First-principles data

At the TPSSh level, Bi3SbSeTe5 [R3m, #160] (at 2 GPa) shows a calculated E_g of 0.58 eV.
According to r2SCAN+D3(BJ), LaClAt2 [R3m] has a directionally averaged hole effective mass (harmonic mean) of 0.533 mₑ.